We ran SOGGA on Si substituting for B (site 2 of 2) in CuB4O7 in Cmcm (1 in 16) (remark: doubtful: it includes the strain energy of another functional's geometry) and found that its energy of substitution is -0.4 eV. When Y substituting for Ca in CaCuF5 in C2/c (1 in 4) is calculated with r²SCAN+D3(BJ)-ATM (remark: not the ground state; doubtful: it includes the strain energy of another functional's geometry), the energy of substitution is -4.4 eV.